DFT (r2SCAN) predicts that Ba2PbNpO6 in C2/m has a Np–O nearest-neighbor distance of 2.07 Å, a Pb–O nearest-neighbor distance of 2.48 Å and a Ba–O nearest-neighbor distance of 2.66 Å.
r2SCAN+U gives Ba2CoIr3O12 in No. 12 a Co–O nearest-neighbor distance of 1.85 Å, an Ir–O nearest-neighbor distance of 1.88 Å and a Ba–O nearest-neighbor distance of 2.83 Å.